Computed values

We ran r2SCAN on a neutral Rh-site vacancy (VRh) (site 2 of 3) in As3 In1 Rh4 Sr2 (P-4m2, No. 115) (supercell of 30 atoms) and found that its mean outward NN displacement Δr around the defect is -0.025 angstrom and its maximum atomic displacement in the host lattice is 0.136 angstrom.
When a neutral Ti-site vacancy (VTi) in N4 Sc3 Ti1 (Cmmm, No. 65) (supercell of 32 atoms) is calculated with r2SCAN, the mean outward NN displacement Δr around the defect is 0.191 angstrom and the maximum atomic displacement in the host lattice is 0.207 angstrom.
We ran r2SCAN on a neutral Tl antisite on the Si site (TlSi) in Mn1 Se4 Si1 Tl2 (I-42m, No. 121) (supercell of 32 atoms) (remark: not the ground state) and found that its mean outward NN displacement Δr around the defect is 0.360 angstrom and its maximum atomic displacement in the host lattice is 0.389 angstrom.
When a neutral Nb antisite on the Hf site (NbHf) (site 1 of 2) in Hf2 Nb1 O8 Ti1 (Cmm2, No. 35) (supercell of 24 atoms) is calculated with r2SCAN, the mean outward NN displacement Δr around the defect is 0.008 angstrom and the maximum atomic displacement in the host lattice is 0.152 angstrom.
We ran r2SCAN on a neutral B-site vacancy (VB) in B2 Ge1 La3 Rh9 (P-3m1, No. 164) (supercell of 30 atoms) and found that its mean outward NN displacement Δr around the defect is -0.130 angstrom and its maximum atomic displacement in the host lattice is 0.287 angstrom.
We ran r2SCAN+D3(BJ) on a neutral Se-site vacancy (VSe) (site 2 of 2) in Ga6 S1 Se2 Te3 (Cm, No. 8) (supercell of 36 atoms) and found that its mean outward NN displacement Δr around the defect is -0.213 angstrom and its maximum atomic displacement in the host lattice is 0.587 angstrom.
We ran PBEsol on a neutral As antisite on the P site (AsP) (site 2 of 2) in ordered GaP0.25As0.75 (Pm, No. 6) (supercell of 32 atoms) and found that its mean outward NN displacement Δr around the defect is 0.056 angstrom and its maximum atomic displacement in the host lattice is 0.068 angstrom.
We ran r2SCAN on a neutral Hg-on-Na antisite in Na2HgBr4 (Cmmm) (28-atom cell) and found that its mean outward NN displacement Δr around the defect is 0.105 angstrom and its maximum atomic displacement in the host lattice is 0.119 angstrom.
We ran r2SCAN on a neutral Te-site vacancy (VTe) (site 1 of 7) in Be2 Hg5 Te7 (Cm, No. 8) (supercell of 42 atoms) and found that its mean outward NN displacement Δr around the defect is 0.024 angstrom and its maximum atomic displacement in the host lattice is 3.686 angstrom.
When a neutral Pd antisite on the Bi site (PdBi) in Bi1 Pd6 Zr1 (P4/mmm, No. 123) (supercell of 32 atoms) is calculated with r2SCAN, the mean outward NN displacement Δr around the defect is -0.051 angstrom and the maximum atomic displacement in the host lattice is 0.061 angstrom.
We ran r2SCAN on a neutral Zn-on-Al antisite (5-fold site) in Ca2MgZn4Al3 (P-4m2) (30-atom cell) and found that its mean outward NN displacement Δr around the defect is -0.044 angstrom and its maximum atomic displacement in the host lattice is 0.062 angstrom.
When a neutral As-site vacancy (VAs) (site 1 of 2) in As3 S1 Sn4 (Cmmm, No. 65) (supercell of 32 atoms) is calculated with r2SCAN, the mean outward NN displacement Δr around the defect is -0.100 angstrom and the maximum atomic displacement in the host lattice is 0.785 angstrom.
We ran PBEsol on a neutral Si-site vacancy (VSi) (site 4 of 6) in ordered Ge0.25Si0.75 (P3m1, No. 156) (supercell of 32 atoms) and found that its mean outward NN displacement Δr around the defect is -0.063 angstrom and its maximum atomic displacement in the host lattice is 0.370 angstrom.
When a neutral Ga vacancy (site 1 of 4) in Ga2AlN3 (Pm) (48-atom cell) is calculated with HSE06, the mean outward NN displacement Δr around the defect is 0.190 angstrom and the maximum atomic displacement in the host lattice is 0.216 angstrom.
When a neutral Ca-on-Zn antisite in SrCaZn2Si2 (P-3m1) (24-atom cell) is calculated with r2SCAN, the mean outward NN displacement Δr around the defect is 0.103 angstrom and the maximum atomic displacement in the host lattice is 0.296 angstrom.
We ran r2SCAN on a neutral Al antisite on the P site (AlP) (4-fold site) in Al1 La2 Ni4 P3 (P-4m2, No. 115) (supercell of 30 atoms) and found that its mean outward NN displacement Δr around the defect is 0.119 angstrom and its maximum atomic displacement in the host lattice is 0.120 angstrom.
We ran r2SCAN on a neutral N vacancy (next to 2 In, 3 Sc and 1 Y) in YSc2InN4 (P2/m) (32-atom cell) and found that its mean outward NN displacement Δr around the defect is 0.044 angstrom and its maximum atomic displacement in the host lattice is 0.140 angstrom.
When a neutral Ir-site vacancy (VIr) in Co2 Ir1 Rh1 (I-4m2, No. 119) (supercell of 36 atoms) is calculated with r2SCAN, the mean outward NN displacement Δr around the defect is -0.045 angstrom and the maximum atomic displacement in the host lattice is 0.147 angstrom.
When a neutral I-site vacancy (VI) in CrI3 (chromic iodide) (P-31m, No. 162) (supercell of 24 atoms) is calculated with r2SCAN+D3(BJ), the mean outward NN displacement Δr around the defect is 0.202 angstrom and the maximum atomic displacement in the host lattice is 0.204 angstrom.
We ran r2SCAN on a neutral Sc-site vacancy (VSc) (6-fold site) in Ge1 N2 Sc3 (P63/mmc, No. 194) (supercell of 36 atoms) and found that its mean outward NN displacement Δr around the defect is 0.165 angstrom and its maximum atomic displacement in the host lattice is 0.167 angstrom.
We ran r2SCAN on a neutral Pd vacancy (site 1 of 4) in MgTi2Pd9 (P4/mmm) (48-atom cell) and found that its mean outward NN displacement Δr around the defect is -0.023 angstrom and its maximum atomic displacement in the host lattice is 0.058 angstrom.
When a neutral C-site vacancy (VC) (site 3 of 4) in C6 Ta5 Zr1 (P2/m, No. 10) (supercell of 24 atoms) is calculated with r2SCAN, the mean outward NN displacement Δr around the defect is 0.061 angstrom and the maximum atomic displacement in the host lattice is 0.113 angstrom.
We ran r2SCAN on a neutral In-site vacancy (VIn) in In1 Ni3 S2 Sn1 (R-3m, No. 166) (supercell of 28 atoms) and found that its mean outward NN displacement Δr around the defect is 0.098 angstrom and its maximum atomic displacement in the host lattice is 0.105 angstrom.
When a neutral Br-site vacancy (VBr) (site 2 of 2) in Ag1 Br3 Mn1 (C2/m, No. 12) (supercell of 30 atoms) is calculated with PBEsol, the mean outward NN displacement Δr around the defect is 0.064 angstrom and the maximum atomic displacement in the host lattice is 0.796 angstrom.
We ran HSE06 on a neutral S-site vacancy (VS) (site 2 of 4) in Cd3 S4 Te2 Zn3 (P3m1, No. 156) (supercell of 36 atoms) and found that its mean outward NN displacement Δr around the defect is -0.303 angstrom and its maximum atomic displacement in the host lattice is 0.406 angstrom.
We ran r2SCAN on a neutral Ga antisite on the Os site (GaOs) in Ga2 Os1 (Fddd, No. 70) (supercell of 36 atoms) and found that its mean outward NN displacement Δr around the defect is 0.037 angstrom and its maximum atomic displacement in the host lattice is 0.053 angstrom.
When a neutral Al vacancy (site 2 of 3) in Ti2Zn3Al3 (Pmmm) (32-atom cell) is calculated with r2SCAN, the mean outward NN displacement Δr around the defect is -0.026 angstrom and the maximum atomic displacement in the host lattice is 0.079 angstrom.
We ran r2SCAN on a neutral Cr-on-Cu antisite in Cu2Cr3AsS8 (R-3m) (28-atom cell) and found that its mean outward NN displacement Δr around the defect is 0.007 angstrom and its maximum atomic displacement in the host lattice is 0.140 angstrom.
When a neutral Sn-site vacancy (VSn) in S5 Sn4 (I4/m, No. 87) (supercell of 36 atoms) is calculated with r2SCAN, the mean outward NN displacement Δr around the defect is 0.156 angstrom and the maximum atomic displacement in the host lattice is 0.304 angstrom.
We ran r2SCAN on a neutral Fe-site vacancy (VFe) in Fe1 La1 Mn1 Si2 (I-4m2, No. 119) (supercell of 25 atoms) and found that its mean outward NN displacement Δr around the defect is 0.083 angstrom and its maximum atomic displacement in the host lattice is 0.152 angstrom.
When a neutral Cu-site vacancy (VCu) in Cu1 Ni4 Sc1 (F-43m, No. 216) (supercell of 24 atoms) is calculated with r2SCAN, the mean outward NN displacement Δr around the defect is 0.017 angstrom and the maximum atomic displacement in the host lattice is 0.075 angstrom.
We ran PBEsol on a neutral O vacancy (4-fold site) in KVS2O8 (R-3) (36-atom cell) and found that its mean outward NN displacement Δr around the defect is -0.081 angstrom and its maximum atomic displacement in the host lattice is 0.223 angstrom.